a-SiO2 with a surface OH coverage of 4.1 per nm², reaction [C4H7O2]* + Ru(EtCp)2 → EtCp* + [C4H7O2]Ru(EtCp) (Ru(EtCp)2 = bis(ethylcyclopentadienyl)ruthenium) at a full inhibitor layer of butanoic acid (bound by nPrCOOH + OH* → C4H7O2* + H2O; 3.4 per nm²), in-plane cell area 1.45 nm², pressure of the gas 10 Pa; transition-state theory on optB88-vdW//r2SCAN+rVV10 (remark: not checked against measurements; a higher saddle may lie on the way; from a constrained structure, not a true saddle; one patch of a glass that a learned potential made; the slab has a lower form; with estimated vibrations); base-10 logarithm of the unimolecular rate constant from the adsorbed state in s⁻¹ at 250 °C -26.7
a-Al2O3 with a surface OH coverage of 7.2 per nm², reaction O-H* + MoO2Cl2 → O-MoO2Cl* + HCl at a full inhibitor layer of butyltrihydroxysilane (bound by Si(nBu)(OH)3 + OH* → SiC4H11O3* + H2O; 3.6 per nm²), in-plane cell area 1.11 nm², pressure of the gas 10 Pa; transition-state theory on ωB97M-V//r2SCAN+rVV10 (remark: not checked against measurements; from a constrained structure, not a true saddle; one patch of a glass that a learned potential made; the slab has a lower form; with estimated vibrations); base-10 logarithm of the unimolecular rate constant from the adsorbed state in s⁻¹ at 400 °C 3.8